Task: estimate the DFT (LDA) result for perovskite BaZrO3 with 1 Zr vacancy and 2 O vacancies in 8 formula units (lowest arrangement found, stress-free, space group Pm) (remark: not checked against measurements).
Answer: calculated energy gap 2.58 eV

Q: What does HSE06 on r²SCAN+rVV10 geometries give for the polar Pca2₁ phase of HfO₂ with 12.5 cat.% Ce (film orientation (111), biaxial strain 0%, one Hf₂₈Ce₄O₆₄ SQS, switching path: uniform, polar ↔ spacer layer swap) (remark: another path to the same state is lower)?
A: The calculated energy gap (at the transition state) is 4.01 eV.

Task: estimate the r²SCAN+rVV10 result for layered hexagonal phase of Al₀.₇₅Sc₀.₂₅N containing zinc at 2.08% and zirconium at 2.08% of the cation sites, constrained to stay flat (fully relaxed Al₃₄Sc₁₂ZrZnN₄₈ supercell, one special quasi-random structure) (remark: the same calculation in HSE06 missed its lab check).
Answer: calculated energy gap (counting any defect levels) 2.22 eV

Q: What does hybrid DFT (HSE06) give for HfO₂:Ca,Nb (6.25 and 12.5 cat%, respectively) in the monoclinic P21/c phase (fully relaxed Hf₂₆Nb₄Ca₂O₆₄ supercell, one special quasi-random structure) (remark: not checked against measurements)?
A: The calculated energy gap (counting any defect levels) is 4.60 eV.